4H-SiC, Ga_Si-Mg_Si pair, 4H polytype, charge 0, spin 3/2, on the hexagonal site of Si and the quasi-cubic site of Si, about Cs symmetry
functional: r2SCAN on HSE06 geometries
net unpaired spin on all carbon atoms combined: 2.78 electrons
net unpaired spin on all gallium atoms combined: 0.01 electrons
net unpaired spin on all magnesium atoms combined: 0.14 electrons
net unpaired spin on all silicon atoms combined: 0.07 electrons